DFT results

| Crystal | Symmetry | Functional | Remark | Average DOS within approximately ±0.4 eV of the Fermi level [states/eV per atom] |
|---|---|---|---|---|
| Sr4Bi3 | I-43d | GGA-PBE | doubtful | 0.561 |